crystal & case & functional & remark & result \\
\hline
an isolated pair of neutral Cr and Tl atoms & lowest electronic state found, relative to the separate atoms & scalar-relativistic r2SCAN & not checked against measurements; lacks spin-orbit coupling, which matters here & interatomic potential energy U(r) at r = 1.6 Å 16.53 eV; interatomic potential energy U(r) at r = 1.8 Å 6.939 eV; interatomic potential energy U(r) at r = 2 Å 2.557 eV; interatomic potential energy U(r) at r = 2.2 Å 0.607 eV; interatomic potential energy U(r) at r = 2.4 Å -0.351 eV; interatomic potential energy U(r) at r = 2.6 Å -0.813 eV \\
an isolated pair of neutral La and Lu atoms & lowest electronic state found, relative to the separate atoms & scalar-relativistic ωB97M-V & not checked against measurements & interatomic potential energy U(r) at r = 2.6 Å -1.099 eV \\
isolated neutral F–V diatomic system & zero of energy at infinitely separated atoms, lowest electronic state obtained & scalar-relativistic CCSD(T) & not checked against measurements & interatomic potential energy U(r) at r = 1 Å 26.93 eV; interatomic potential energy U(r) at r = 1.1 Å 14.31 eV; interatomic potential energy U(r) at r = 1.2 Å 6.093 eV; interatomic potential energy U(r) at r = 1.3 Å 0.971 eV; interatomic potential energy U(r) at r = 1.4 Å -2.037 eV; interatomic potential energy U(r) at r = 1.5 Å -3.841 eV \\
isolated neutral Cl–Co diatomic system & zero of energy at infinitely separated atoms, lowest electronic state obtained & scalar-relativistic MP2 & not checked against measurements & interatomic potential energy U(r) at r = 1.1 Å 34.25 eV; interatomic potential energy U(r) at r = 1.2 Å 20.66 eV; interatomic potential energy U(r) at r = 1.3 Å 11.84 eV; interatomic potential energy U(r) at r = 1.4 Å 5.953 eV; interatomic potential energy U(r) at r = 1.5 Å 2.034 eV; interatomic potential energy U(r) at r = 1.6 Å -0.510 eV \\